Formula  System  Functional  Remark  Oxygen-17 quadrupolar coupling C_Q [MHz]  EFG asymmetry parameter η
amorphous multicomponent oxide with In, Ga and Zn cations in a mole ratio of 2:3:1  O atom (bonded to 1 Ga and 2 Zn; 3.01 Å from the defect) at interstitial H (charge +1; as a hydroxyl; nearest metals Ga at 2.6 Å, Zn at 2.6 Å, In at 2.7 Å, In at 2.7 Å and In at 2.7 Å)  r2SCAN  such values missed their lab check; a learned potential made the glass; the structure isn't a minimum in HSE06; includes a lasting rearrangement of the glass  3.65  0.66